Simulation summary

| Formula | System | Theory | Result |
|---|---|---|---|
| an isolated pair of neutral Se and Tl atoms | lowest electronic state found, spin-unrestricted | scalar-relativistic r²SCAN | S² expectation value at an internuclear distance of 0.8 Å 0.76; S² expectation value at an internuclear distance of 0.9 Å 0.75; S² expectation value at an internuclear distance of 1 Å 0.75; S² expectation value at an internuclear distance of 1.1 Å 0.75; S² expectation value at an internuclear distance of 1.2 Å 0.75; S² expectation value at an internuclear distance of 1.3 Å 0.75 |
| an isolated pair of neutral Ne and Co atoms | lowest electronic state found, spin-unrestricted | scalar-relativistic r²SCAN | S² expectation value at an internuclear distance of 1 Å 0.76; S² expectation value at an internuclear distance of 1.1 Å 0.78; S² expectation value at an internuclear distance of 1.2 Å 0.80; S² expectation value at an internuclear distance of 1.3 Å 0.88; S² expectation value at an internuclear distance of 1.4 Å 1.06; S² expectation value at an internuclear distance of 1.5 Å 3.76 |
| an isolated pair of neutral K and Te atoms | lowest electronic state found, spin-unrestricted | scalar-relativistic r²SCAN | S² expectation value at an internuclear distance of 0.6 Å 3.76; S² expectation value at an internuclear distance of 0.7 Å 3.76; S² expectation value at an internuclear distance of 0.8 Å 3.76; S² expectation value at an internuclear distance of 0.9 Å 0.75; S² expectation value at an internuclear distance of 1 Å 0.75; S² expectation value at an internuclear distance of 1.1 Å 0.75 |
| isolated neutral Si–Sr atom pair | different orbitals for different spins, lowest state found | scalar-relativistic r²SCAN | S² expectation value at an internuclear distance of 0.5 Å 2.01; S² expectation value at an internuclear distance of 0.6 Å 0.00; S² expectation value at an internuclear distance of 0.7 Å 2.01; S² expectation value at an internuclear distance of 0.8 Å 6.03; S² expectation value at an internuclear distance of 0.9 Å 6.03; S² expectation value at an internuclear distance of 1 Å 0.00 |
| isolated neutral Mn–Ni atom pair | different orbitals for different spins, lowest state found | scalar-relativistic r²SCAN | S² expectation value at an internuclear distance of 2 Å 8.93 |
| an isolated pair of neutral Cu and Hg atoms | lowest electronic state found, spin-unrestricted | scalar-relativistic r²SCAN | S² expectation value at an internuclear distance of 0.35 Å 3.76; S² expectation value at an internuclear distance of 0.4 Å 3.75; S² expectation value at an internuclear distance of 0.45 Å 0.77; S² expectation value at an internuclear distance of 0.5 Å 0.76; S² expectation value at an internuclear distance of 0.6 Å 0.76; S² expectation value at an internuclear distance of 0.7 Å 0.76 |
| isolated neutral Cl–Sn atom pair | different orbitals for different spins, lowest state found | scalar-relativistic r²SCAN | S² expectation value at an internuclear distance of 2 Å 0.76; S² expectation value at an internuclear distance of 2.2 Å 0.76 |
| isolated neutral Cu–La atom pair | different orbitals for different spins, lowest state found | scalar-relativistic r²SCAN | S² expectation value at an internuclear distance of 2.2 Å 2.02 |
| isolated neutral Kr–Pt atom pair | different orbitals for different spins, lowest state found | scalar-relativistic r²SCAN | S² expectation value at an internuclear distance of 0.8 Å 0.00; S² expectation value at an internuclear distance of 0.9 Å 0.00; S² expectation value at an internuclear distance of 1 Å 0.00; S² expectation value at an internuclear distance of 1.1 Å 0.00; S² expectation value at an internuclear distance of 1.2 Å 0.00; S² expectation value at an internuclear distance of 1.3 Å 0.00 |
| an isolated pair of neutral Br and Ta atoms | lowest electronic state found, spin-unrestricted | scalar-relativistic r²SCAN | S² expectation value at an internuclear distance of 0.35 Å 0.00; S² expectation value at an internuclear distance of 0.4 Å 2.01; S² expectation value at an internuclear distance of 0.45 Å 2.00; S² expectation value at an internuclear distance of 0.5 Å 0.00; S² expectation value at an internuclear distance of 0.6 Å 0.00; S² expectation value at an internuclear distance of 0.7 Å 0.00 |
| an isolated pair of neutral Sr and Hf atoms | lowest electronic state found, spin-unrestricted | scalar-relativistic r²SCAN | S² expectation value at an internuclear distance of 0.35 Å 2.01; S² expectation value at an internuclear distance of 0.4 Å 2.01; S² expectation value at an internuclear distance of 0.45 Å 2.01; S² expectation value at an internuclear distance of 0.5 Å 2.13; S² expectation value at an internuclear distance of 0.6 Å 2.05; S² expectation value at an internuclear distance of 0.7 Å 2.02 |
| an isolated pair of neutral Tc and Sb atoms | lowest electronic state found, spin-unrestricted | scalar-relativistic r²SCAN | S² expectation value at an internuclear distance of 0.8 Å 0.00; S² expectation value at an internuclear distance of 0.9 Å 0.00; S² expectation value at an internuclear distance of 1 Å 2.00; S² expectation value at an internuclear distance of 1.1 Å 2.01; S² expectation value at an internuclear distance of 1.2 Å 2.01; S² expectation value at an internuclear distance of 1.3 Å 0.00 |
| isolated neutral Tc–Ta atom pair | different orbitals for different spins, lowest state found | scalar-relativistic r²SCAN | S² expectation value at an internuclear distance of 0.35 Å 0.00; S² expectation value at an internuclear distance of 0.4 Å 2.01; S² expectation value at an internuclear distance of 0.45 Å 2.01; S² expectation value at an internuclear distance of 0.5 Å 2.01; S² expectation value at an internuclear distance of 0.6 Å 2.00; S² expectation value at an internuclear distance of 0.7 Å 2.00 |
| an isolated pair of neutral Br and Xe atoms | lowest electronic state found, spin-unrestricted | scalar-relativistic r²SCAN | S² expectation value at an internuclear distance of 2.2 Å 0.75; S² expectation value at an internuclear distance of 2.4 Å 0.75; S² expectation value at an internuclear distance of 2.6 Å 0.75; S² expectation value at an internuclear distance of 2.8 Å 0.75; S² expectation value at an internuclear distance of 3 Å 0.75 |
| an isolated pair of neutral Ag and Lu atoms | lowest electronic state found, spin-unrestricted | scalar-relativistic r²SCAN | S² expectation value at an internuclear distance of 0.4 Å 0.34; S² expectation value at an internuclear distance of 0.45 Å 6.01; S² expectation value at an internuclear distance of 0.5 Å 6.01; S² expectation value at an internuclear distance of 0.6 Å 6.00; S² expectation value at an internuclear distance of 0.7 Å 6.00; S² expectation value at an internuclear distance of 0.8 Å 2.09 |
| isolated neutral Ne–Sr atom pair | different orbitals for different spins, lowest state found | scalar-relativistic r²SCAN | S² expectation value at an internuclear distance of 0.2 Å 2.00; S² expectation value at an internuclear distance of 0.25 Å 2.00; S² expectation value at an internuclear distance of 0.3 Å 1.00; S² expectation value at an internuclear distance of 0.35 Å 1.00; S² expectation value at an internuclear distance of 0.4 Å 1.00; S² expectation value at an internuclear distance of 0.45 Å 1.00 |